[r2SCAN] Σ9(771)/(5̄5̄7)[11̄0] asymmetric tilt GB in fcc Ir: shortest Ir-Ir distance = 2.43 Å